Q: What does HSE06 on r2SCAN geometries give for a Ga atom (bonded to 4 O; 2.19 Å from the defect) at an O vacancy (charge +2; the missing O was bonded to 1 Ga and 2 Zn; nearest metals Zn at 1.9 Å, Zn at 2.0 Å, Ga at 2.2 Å, Zn at 3.3 Å and Ga at 3.5 Å) in low-density amorphous structure of InGaZnO4 at 5.24 grams per cubic centimetre (remark: such values missed their lab check; a learned potential made the glass)?
A: The quadrupole coupling C_Q of ⁷¹Ga is 31.3 MHz.